When Fe on In's site in zinc-blende InP in F-43m (charge -1, spin 2, about D2d symmetry, nucleus: In with 4 P at 2.56 Å, 8.34 Å from the atom with the most spin, mean of 8 alike) is calculated with HSE06 hybrid DFT (remark: the isotropic part lacks core polarization), the A(¹¹⁵In) principal value (smallest in magnitude) is 1.73 MHz, the indium-115 hyperfine tensor eigenvalue with the second-largest absolute value is 1.73 MHz and the A(¹¹⁵In) principal value (largest in magnitude) is 2.02 MHz.